| formula | case | functional | remark | result |
|---|---|---|---|---|
| SiHCl3 adsorbed on silicon (100)-(2×1) terminated with one F per dimer atom | molecularly adsorbed at 0.85 per nm² | r2SCAN+rVV10 | at best metastable, as a reacted form is lower in r2SCAN+rVV10 | d_min(Si_ads···F_surf), nonbonded 3.10 Å; largest adsorption-induced change in Si-Cl bond length 0.009 Å; largest adsorption-induced change in Si-H bond length -0.002 Å |
| SiH3 on fluorinated alpha-Al2O3(0001) with 15.3 bridge-bonded F per nm² | molecularly adsorbed at 0.73 per nm² | r2SCAN+rVV10 | - | d_min(Si_ads···F_surf), nonbonded 3.58 Å; largest adsorption-induced change in Si-H bond length 0.001 Å |
| SiH4 on F-functionalized α-cristobalite SiO2(101) (4.9 F per nm²) | molecularly adsorbed at 0.61 per nm² | r2SCAN+rVV10 | - | d_min(Si_ads···F_surf), nonbonded 3.31 Å; largest adsorption-induced change in Si-H bond length 0.004 Å |